DFT results

1. ScTaAlGaSi₂ (C2): PET-OMAD-S (machine-learned potential) alloy formation enthalpy from the C2 parent compounds ScTaGa₂Si₂ and ScTaAl₂Si₂ 5.269 meV per atom